Calculated properties

- SnK3Te3 [P2_1/c]: DFT-HSE06 theoretical bandgap 2.0 eV
- Y5Pd2Al [I4/mcm]: DFT-r2SCAN theoretical bandgap 0.0 eV